Computed values

1. WSi$_{3}$C$_{4}$ [P3m1], biaxially strained by +2.25% in the (0001) plane: SCAN density of states within about 0.4 eV of the Fermi level 0.177 states/eV per atom
2. ordered AlP$_{0.5}$Sb$_{0.5}$ [P3m1]: PET-OMAD-S+D3(BJ) (machine-learned potential) volume 23.7 Å³/atom
3. BiSb3Te6 [R3m], +1.5% biaxial strain in the (0001) plane, other dimensions held: PET-OMat-S+D3(BJ) (machine-learned potential) energy relative to the unstrained cell 3.468 meV/atom, mean in-plane stress, positive in tension 1.133 GPa
4. CsYHgSe3 [Cmcm]: r²SCAN computed band gap 1.84 eV [experiment: optical gap = 2.54 eV (orthorhombic, single crystal, (001) face)]